Calculated properties

In the lab, AgAlS2 (chalcopyrite, I-42d) shows a band gap of 3.13 eV. Within GGA-PBEsol, AgAlS2 in Amm2, #38 is found to have a calculated band gap of 0.0 eV.